DFT results

When an In atom (bonded to 6 O; to 5 O without the defect; 2.70 Å from the defect) at interstitial H (charge -1; as a hydroxyl; nearest metals In at 2.6 Å, Zn at 2.7 Å, In at 2.7 Å, Zn at 2.9 Å and Zn at 2.9 Å) in amorphous indium zinc oxide with an atomic In:Zn ratio of 1:3 is calculated with r²SCAN (remark: such values missed their lab check, which had only other elements; a learned potential made the glass; it may ionize in a larger cell; metals trap two of the electrons, and in HSE06 such forms are almost never as stable as charge +1; includes a lasting rearrangement of the glass; the sign means little, as η is near 1), the quadrupole coupling C_Q of ¹¹⁵In is -178 MHz and the field-gradient asymmetry η is 0.90.